Computed values

[r2SCAN] Fr₃Na(O₂)₄ (I4̄2m): electron effective mass = 13.00 electron masses
[r2SCAN+rVV10] Sr4GeAs4 (P42/nmc): electron effective mass = 0.60 electron masses
[r2SCAN+rVV10] KNaLiBr3 (P21/m): electron effective mass = 0.39 electron masses
[r2SCAN] YSeF (R3̄m): electron effective mass = 0.59 electron masses
[r2SCAN+U+rVV10] LiTiI₄ (P2/m): electron effective mass = 8.20 electron masses
[r2SCAN] Li₂ZrTiRh₂Sn₂ (P4̄m2): electron effective mass = 2.30 electron masses
[r2SCAN] BaGdZn3GaO7 (P63mc): electron effective mass = 0.33 electron masses
[r2SCAN] SrMgB12 (P4/mmm): electron effective mass = 0.29 electron masses
[r2SCAN+rVV10] RbGeSbTe3 (P21/m): electron effective mass = 0.29 electron masses
[r2SCAN+U+rVV10] NaMn₅Br₁₂ (C2/m): electron effective mass = 33.00 electron masses
[r2SCAN+rVV10] CuBe₂Cl₆ (C2/c): electron effective mass = 13.00 electron masses
[r2SCAN] Ag₅SbS₄Cl₂ (Amm2): electron effective mass = 0.27 electron masses
[r2SCAN+rVV10] C11H13BrN2O (P21): electron effective mass = 7.10 electron masses
[r2SCAN+rVV10] Fr2TlInCl6 (Fm-3m): electron effective mass = 0.39 electron masses
[r2SCAN] RbLaCdO3 (P21/m): electron effective mass = 0.65 electron masses
[r2SCAN+rVV10] C₂H₁₂Cl₄N₆Zn (P1̄): electron effective mass = 0.62 electron masses
[r2SCAN+U] SrCoSbO₅ (C2/c): electron effective mass = 15.00 electron masses
[r2SCAN+U] Cs₂TlWF₆ (Fm3̄m): electron effective mass = 0.65 electron masses
[r2SCAN+rVV10] Tl₂Sc₂PaS₆ (C2/m): electron effective mass = 2.30 electron masses
[r2SCAN+rVV10] C₁₆H₂₃N₃O₆ (P1): electron effective mass = 5.70 electron masses
[r2SCAN+U] Na2MgNiF6 (P21/c): electron effective mass = 23.00 electron masses
[r2SCAN+rVV10] HgZr₄S₈ (R3̄m): electron effective mass = 0.92 electron masses
[r2SCAN+U+rVV10] KCdMnCl₅ (C2/c): electron effective mass = 0.59 electron masses
[r2SCAN+rVV10] K₃LiPa₂S₆ (C2/m): electron effective mass = 5.50 electron masses
[r2SCAN+rVV10] CsCd₄P₃ (P4/mmm): electron effective mass = 0.28 electron masses
[r2SCAN] LiNdBe₂H₈ (P3̄): electron effective mass = 0.76 electron masses
[r2SCAN] NaTiIO₆ (P3̄1c): electron effective mass = 1.10 electron masses
[r2SCAN] CsCuF₅ (Immm): electron effective mass = 0.81 electron masses
[r2SCAN] Bi₄PdO₇ (C2/m): electron effective mass = 0.41 electron masses
[r2SCAN+rVV10] BaMgSiSe4 (P21/m): electron effective mass = 0.55 electron masses
[r2SCAN+rVV10] Rb3Y3TiSe8 (R-3m): electron effective mass = 2.20 electron masses
[r2SCAN] CsSbO₂ (C2/c): electron effective mass = 1.10 electron masses